{"compound": "H12Si108 model of a-Si:H with 10% H", "system": "reaction Si-H + CH3OH → Si-OCH3 + H2 of one molecule with one Si-H bond, typical single bond, r = 1.49 Å, attacked Si (1 H, 3 Si), leaving H (1 Si)", "method": "r2SCAN+rVV10", "remark": "a learned potential made the glass; some cells of the glass have a lower form", "zero-point correction to the energy of the molecule beside the bond before it reacts (relative to the free gas and the empty glass) [eV]": 0.03, "zero-point correction to the transition-state energy (relative to the free gas and the empty glass) [eV]": -0.09, "zero-point correction to the reaction energy (from the free gas and the empty glass, with the by-product removed to the gas) [eV]": -0.16}
{"compound": "non-crystalline ZnSnO3", "system": "reaction Sn-O + NH3 → Sn-NH2 + H-O of one molecule with one Sn-O bond, attack at Sn with 6 O nearest neighbors, breaking a typical 2.04 Å bond to O, which has 2 Sn and 1 Zn neighbors and bond angles of 127° and 128° with that bond", "method": "r2SCAN+rVV10", "remark": "a learned potential made the glass; other bonds change too; includes a lasting rearrangement of the glass", "zero-point correction to the energy of the molecule beside the bond before it reacts (relative to the free gas and the empty glass) [eV]": 0.15, "zero-point correction to the reaction energy (from the free gas and the empty glass) [eV]": 0.13}